First-principles data

Calculations on the (100) surface of Fr2PtH2 in I4/mmm (6.6 Å film) with MS-PBEl yield a theoretical electronic band gap of 0.00 eV.